We ran RPBE//rev-vdW-DF2 on CH3NHCH2(ads) → CH3NHCH(ads) + H(ads) on the Ru(10-11) surface and found that its barrier height from the adsorbed reactant to the transition state is 0.38 eV. When the fragmentation of the cyclic adsorbate C(CH2CH3)(SiCl2)CHCHCHCH into ethyl-Cp and SiCl2 adspecies on the nickel/silicon-terminated (111) facet of NiSi is calculated with r2SCAN+rVV10//rev-vdW-DF2 (remark: the same calculation in rev-vdW-DF2 missed its lab check; a lower path, on which other bonds change too, may exist; a much lower path may exist), the barrier height from the adsorbed reactant to the transition state is 1.77 eV. We ran rev-vdW-DF2 on the reaction Ir(acac)3* → Ir(acac)2* + acac* on Ir(111) (acac: acetylacetonate) (remark: this method missed its lab check; the barrier may be far too high, as the path may not begin at the reactant's lowest pose; DFT didn't follow the whole path) and found that its barrier height from the adsorbed reactant to the transition state is 1.40 eV and its transition-state energy referenced to the vapor-phase reactant is -0.82 eV. When the reaction CH3CCH* → CH2CCH* + H* on N/Ti-terminated TiN(100) is calculated with r2SCAN+rVV10//rev-vdW-DF2 (remark: the same calculation in rev-vdW-DF2 missed its lab check), the barrier height from the adsorbed reactant to the transition state is 1.08 eV and the transition-state energy referenced to the vapor-phase reactant is 0.31 eV.